DFT results

Crystal	Symmetry	Case	Method	Remark	Result
cubic rhodium aluminide	Pm-3m	palladium impurity atoms dissolved, rich limits from the elemental reference phases or the onset of spontaneous vacancy formation, neglecting secondary compound phases	DFT-r2SCAN	this method missed its lab check; may not be converged with the cell's size; this route is in doubt	equilibrium Ea for Al-vacancy-assisted diffusion from the ground-state site, Rh-rich 3.32 eV; activation energy for Al-vacancy-mediated diffusion at equilibrium under Al-rich conditions, referenced to the most stable site 7.91 eV
polar orthorhombic HfO2 (space group 29) with cation-site Sc at 12.5% and compensating O vacancies on 3.12% of the O sublattice	-	Hf28Sc4O62 SQS (one configuration), (001) film, in-plane strain 0% biaxial, single domain, long axis labelled 1, polarization axis labelled 3 with its sense taken from the fluorite parent	r2SCAN+rVV10	not checked against measurements	piezoelectric strain coefficient d33,f of a clamped thin film, normal to the film plane -2.35 pm/V
C vacancy with added 2 H near the interface of nitrided SiO2 on the polar faces of 4H-SiC	-	depth 3.8 Å into 4H-SiC measured from interface 1, the (0001) Si face of 4H-SiC facing nitrided SiO2	DFT-HSE06	one site in one model	net spin moment, q = +1 1 μB; Hirshfeld spin moment of the Si atom carrying the most spin, charge state +1 0.21 μB
V_O–N complex near the a-SiO2/a-InGaZnO4 interface	-	within non-crystalline SiO2, 0.3 Å from interface no. 1	TASK	one site in one model; the passivant doesn't stay bonded at the defect; includes a wider rearrangement of the stack; an unsure charge correction; its depth differs with its charge; the same calculation in HSE06 missed its lab check	defect level (+5/+1) above EV of a-InGaZnO4 0.99 eV
clean Rh(111)	-	band of the bend of CH bonded to two C and Co (mixed with the C-C stretch of CH bonded to two C and Co; the 4th highest in wavenumber of 6 such; 2 modes per cell) at the reacting site after the step CoCp(CO)2 → Co(C5H5)(CO)* + CO*, A_cell = 1.0 nm²	r2SCAN+rVV10	such values missed their lab check in r2SCAN+rVV10; the product may have lower forms	intensity-weighted centroid of the harmonic frequencies 1016 cm⁻¹; ω_harm (D in place of H) 778 cm⁻¹
RuTi	Pm-3m	K migration by the vacancy mechanism, on Ti's site, paired with a vacancy of Ti	RPBE on r2SCAN geometries	not checked against measurements; may not be converged with the cell's size	impurity–vacancy binding energy (positive if attractive) 0.15 eV
Si(OSiH3)(SiH3)2-H + H2O2 + HCl reaction in water oxidizing the Si-H bond (cluster model of silicon's native oxide)	-	3 more explicit waters, c(etchant) = 1 mol/L, etchant preassembled, oxidation in multiple steps	r2SCAN-D4/SMD//B3LYP-D4	this method missed its lab check	Gibbs energy of activation at 25 °C taken as the largest increase from the reactants or any preceding minimum 96.0 kJ mol⁻¹; log10 of the reaction rate per bond in 1/s from the Eyring equation at 25 °C with the preassociated etchant complex at 1 M -4.0
aqueous etch step in which acetic acid breaks the Si-O bond of the SiO2 model cluster Si(OSiH3)2F-OSiH3	-	1 M etchant, 3 more waters treated explicitly, associative channel	ωB97M-V/SMD//B3LYP-D4	this method missed its lab check	relative electronic energy of the pre-reactive complex (separated reactants set to zero) -41.9 kJ mol⁻¹; electronic energy of the first transition state (Si-O bond formation) relative to the separated reactants -18.0 kJ mol⁻¹; adduct-intermediate electronic energy measured from the reactants at infinite separation -21.9 kJ mol⁻¹; electronic energy of the second transition state (Si–O bond breaking with hydrogen transfer) with respect to the isolated reactants 12.6 kJ mol⁻¹; electronic energy of the post-reactive complex measured from the reactants at infinite separation -2.5 kJ mol⁻¹
amorphous indium zinc oxide with an atomic In:Zn ratio of 2:1	-	In atom (bonded to 6 O; to 5 O without the defect; 3.62 Å from the defect) at an O vacancy (charge +2; the missing O was bonded to 2 In and 2 Zn; nearest metals Zn at 2.0 Å, In at 2.2 Å, Zn at 2.3 Å, In at 2.4 Å and In at 3.6 Å)	LAK on r2SCAN geometries	such values missed their lab check, which had only other elements; a learned potential made the glass; includes a lasting rearrangement of the glass	indium-115 quadrupolar coupling C_Q 192 MHz
rutile TiO2	P42/mnm	Al on Ti's site next to Mg on Ti's site, charge 0, spin 1/2, about C1 symmetry, nucleus: Ti with 6 O at 1.80 to 2.11 Å, 3.93 Å from the atom with the most spin	PBEsol on HSE06 geometries	a lower, rearranged state exists	⁴⁷Ti isotropic hyperfine coupling constant -1.03 MHz; dipolar hyperfine constant T for ⁴⁷Ti (A∥ = a_iso + 2T) -0.37 MHz; spin density integrated over the atom's Voronoi cell 0.000 electrons
amorphous indium zinc oxide with an atomic In:Zn ratio of 1:5	-	O atom (bonded to 1 In and 3 Zn; 3.29 Å from the defect) at interstitial H (charge -1; as a hydroxyl; nearest metals Zn at 2.4 Å, Zn at 2.5 Å, Zn at 2.7 Å, Zn at 2.8 Å and Zn at 2.8 Å)	DFT-r2SCAN	not checked against measurements; a learned potential made the glass; it may ionize in a larger cell; metals trap two of the electrons, and in HSE06 such forms are almost never as stable as charge +1; without the cell's charged background, about 0.2 eV higher per unit of positive charge; with the core hole its sign may differ	initial-state ΔBE(O 1s) vs. the O mean in the defect-free film -0.05 eV; O 1s BE shift (initial state only, same atom, defective minus pristine) -0.07 eV
zinc blende ZnS	F-43m	interstitial H atom, spin-polarized, total moment 1 μB at charge state 0 and 0 μB at charge state -1	DFT-r2SCAN	one charge is never the lowest (negative U); such barriers missed their lab check, and real ones can be far lower	ΔEb for electron capture, q = 0 (classical, from potential energy curves along the configuration coordinate) 0.18 eV; Marcus barrier height for electron trapping at the defect with charge 0 0.12 eV; Marcus-theory energy barrier to hole capture, initial charge -1 0.05 eV
tetragonal (P42/nmc) HfO2 with Ce on 12.5% of the cation sites	-	clamped to the polar phase's (111) plane at +2% biaxial strain, in its own lowest orientation, one quasi-random Hf28Ce4O64 cell	r2SCAN+rVV10	this method missed its lab check; the tetragonal cell is distorted, and is tetragonal only on average	energy above the polar Pca2_1 film 27.0 meV per formula unit
monoclinic HfO2	P21/c	Y on Hf's site next to interstitial Li, charge +1, spin 1/2, about C1 symmetry, nucleus: O with 2 Hf at 2.10 to 2.23 Å and 1 Y at 2.28 Å, with the most spin	DFT-HSE06	a lower, rearranged state exists	integrated p spin density inside the atomic PAW sphere 0.640 electrons
clean (-111) surface of monoclinic ZrO2	-	ordered monolayer of the phosphonic acid C12H11O3P (R-PO(OH)2 → RPO3H* + H*, R = biphenyl-4-yl, H* on a surface anion), coverage 2.25 molecules nm⁻², 1 per surface cell	r2SCAN+rVV10 on rev-vdW-DF2 geometries	not checked against measurements; protons moved, so the layer isn't quite the equation's product	monolayer formation energy per molecule from the uncoated substrate and the vapor (negative values favorable) -4.08 eV
amorphous mixed oxide of indium, gallium and zinc in the atomic proportions 1:4:1	-	Zn atom (bonded to 3 O and 1 H; to 4 O without the defect; 1.92 Å from the defect) at an O vacancy holding one H (charge -1; as H on metal; the missing O was bonded to 1 In, 2 Ga and 1 Zn; nearest metals Zn at 2.1 Å, In at 2.2 Å, Ga at 2.2 Å, Ga at 2.8 Å and Zn at 3.1 Å)	DFT-r2SCAN	such values missed their lab check; a learned potential made the glass; it may ionize in a larger cell; metals trap two of the electrons, and in HSE06 such forms are almost never as stable as charge +1	zinc-67 quadrupolar coupling C_Q 18.8 MHz; asymmetry ηQ of the quadrupole coupling tensor 0.48